Simulation summary

crystal & symmetry & case & theory & remark & result \\
\hline
ZrNbAl4 & P6/mmm, #191 & - & HSE06 hybrid DFT & - & density of states within about 0.4 eV of the Fermi level 0.663 states/eV per atom; highest zone-centre vibration of the computed cell 399.8 cm⁻¹ \\
Ga3NPBi & P1, #1 & - & r2SCAN meta-GGA & - & density of states within about 0.4 eV of the Fermi level 0.170 states/eV per atom; highest zone-centre vibration of the computed cell 568.2 cm⁻¹ \\
SrAgAuAl3 & P63/mmc & - & PBEsol+D3(BJ) & - & density of states within about 0.4 eV of the Fermi level 0.312 states/eV per atom \\
BaCa4Cd & P4/mmm, #123 & - & SOGGA & - & density of states within about 0.4 eV of the Fermi level 1.156 states/eV per atom \\
ZrMoS4 & Pmmn, #59 & - & optB88-vdW & - & density of states within about 0.4 eV of the Fermi level 0.597 states/eV per atom \\
Al2Ga2N2PAs & Fmm2, #42 & - & SG4 & - & density of states within about 0.4 eV of the Fermi level 0.157 states/eV per atom; energy of mixing from Ga4N2PAs and Al4N2PAs in the I-42m structure -2.932 meV/atom \\
Hf5TiS6 & P-62m, #189 & - & HSE06 hybrid DFT & - & density of states within about 0.4 eV of the Fermi level 0.088 states/eV per atom; shear modulus (Hill average) 106.0 GPa; Young's modulus (Hill average) 260.6 GPa; highest zone-centre vibration of the computed cell 366.7 cm⁻¹; energy of mixing from TiS and HfS in the P-6m2 structure 8.057 meV/atom; Poisson's ratio (Hill average) 0.229 \\
OsHI6 & C2/m & at 2 GPa & rVV10 & - & density of states within about 0.4 eV of the Fermi level 0.929 states/eV per atom; highest zone-centre vibration of the computed cell 888.8 cm⁻¹ \\
Ta4NiIr7 & C2/m, #12 & ε_biax = -1% in the (001) plane & r2SCAN meta-GGA & - & density of states within about 0.4 eV of the Fermi level 0.534 states/eV per atom; energy relative to the unstrained cell 4.834 meV/atom; mean in-plane stress, positive in tension -5.397 GPa \\
ordered PtSi0.5Ge1.5 & Pn-3m, #224 & - & rMS-RPBEl & - & density of states within about 0.4 eV of the Fermi level 0.361 states/eV per atom; energy of mixing from PtSi2 and PtGe2 in the Fm-3m structure 22.51 meV/atom \\
TiNbTa4C6 & C2/m, #12 & - & HSE06 hybrid DFT & - & density of states within about 0.4 eV of the Fermi level 0.252 states/eV per atom; shear modulus (Hill average) 236.7 GPa; Young's modulus (Hill average) 575.0 GPa; highest zone-centre vibration of the computed cell 715.6 cm⁻¹; energy of mixing from TiTa2C3 and NbTa2C3 in the Immm structure -2.719 meV/atom; Poisson's ratio (Hill average) 0.214 \\
Hf2Sn2Te5S3 & P1, #1 & - & BEEF-vdW & - & density of states within about 0.4 eV of the Fermi level 0.124 states/eV per atom \\
Nb11Ru & Immm & - & r2SCAN+rVV10 & - & density of states within about 0.4 eV of the Fermi level 1.068 states/eV per atom \\
Pb3SiCl2 & C2/m & - & r2SCAN+SOC & - & density of states within about 0.4 eV of the Fermi level 0.217 states/eV per atom \\
Hf2TiZr6Ag3 & Cmmm, #65 & +3% (001) biaxial strain, out-of-plane dimension fixed & r2SCAN+SOC & - & density of states within about 0.4 eV of the Fermi level 0.902 states/eV per atom \\
SrMg2PtPb & Fmm2, #42 & - & N12 & - & density of states within about 0.4 eV of the Fermi level 0.561 states/eV per atom \\
Ti2Mn2Al3Ga & I4mm & - & r2SCAN meta-GGA & - & density of states within about 0.4 eV of the Fermi level 0.657 states/eV per atom; spin polarisation near the Fermi level -21.49 %; largest spin moment on one atom 3.322 μB \\
In3GaN2Sb2 & Cm, #8 & - & r2SCAN meta-GGA & - & density of states within about 0.4 eV of the Fermi level 0.147 states/eV per atom \\
Au10ZnAg & C2/m, #12 & - & r2SCAN meta-GGA & - & density of states within about 0.4 eV of the Fermi level 0.269 states/eV per atom; highest zone-centre vibration of the computed cell 155.7 cm⁻¹; energy of mixing from Au5Ag and Au5Zn in the Cmmm structure -0.445 meV/atom \\
Sc4TiNbIn6 & I4/mmm, #139 & - & HISS & - & density of states within about 0.4 eV of the Fermi level 0.333 states/eV per atom; spin polarisation near the Fermi level 28.44 %; largest spin moment on one atom 1.400 μB \\
ZnInAl3 & Cm, #8 & - & WC & - & density of states within about 0.4 eV of the Fermi level 0.397 states/eV per atom \\
NiPt3Si8 & Pm-3m, #221 & - & DFT-LDA & - & density of states within about 0.4 eV of the Fermi level 0.339 states/eV per atom \\
La2YRu3Si6 & C2/m, #12 & - & DFT-LDA & - & density of states within about 0.4 eV of the Fermi level 0.611 states/eV per atom \\
CdPb3Se4 & Pm-3m, #221 & - & DFT-LDA & - & density of states within about 0.4 eV of the Fermi level 0.186 states/eV per atom \\
La3Bi6SbAs2 & C2/m, #12 & +1% (010) biaxial strain, out-of-plane dimension fixed & r2SCAN+SOC & - & density of states within about 0.4 eV of the Fermi level 0.600 states/eV per atom \\
W2TiMoTe8 & P-6m2, #187 & uniaxially strained by +1.5% along [11-20], zero transverse strain & r2SCAN+rVV10 & - & density of states within about 0.4 eV of the Fermi level 0.217 states/eV per atom; energy relative to the unstrained cell 2.046 meV/atom; uniaxial stress, positive in tension 1.690 GPa \\
FeAlO4 & P2_1/c, #14 & constrained to the RuAlO4 lattice & DFT (PBEsol) & - & density of states within about 0.4 eV of the Fermi level 0.330 states/eV per atom; spin polarisation near the Fermi level -30.04 %; largest spin moment on one atom 2.088 μB \\
In6Sb3Te2Se & C2/m, #12 & - & TM & - & density of states within about 0.4 eV of the Fermi level 0.343 states/eV per atom \\
EuRuIrGe2 & F222, #22 & - & PBEsol+U+SOC & - & density of states within about 0.4 eV of the Fermi level 0.553 states/eV per atom; largest spin moment on one atom 6.655 μB; largest orbital moment on one atom, in size 0.064 μB \\
CaLaCd2Si2 & Imm2, #44 & - & AM05 & doubtful: it relaxed to a cell whose proportions differ from the given one's by over 8% & density of states within about 0.4 eV of the Fermi level 0.455 states/eV per atom; energy of mixing from LaCdSi and CaCdSi in the P63/mmc structure 18.57 meV/atom \\
ScTiZr6Cu4 & I4mm, #107 & ε_biax = +1.2% in the (001) plane & r2SCAN meta-GGA & - & density of states within about 0.4 eV of the Fermi level 0.719 states/eV per atom; energy relative to the unstrained cell 2.326 meV/atom; mean in-plane stress, positive in tension 1.645 GPa \\
ordered In0.5Ga0.5As & P4/nmm, #129 & - & OFR2 & doubtful & density of states within about 0.4 eV of the Fermi level 0.361 states/eV per atom \\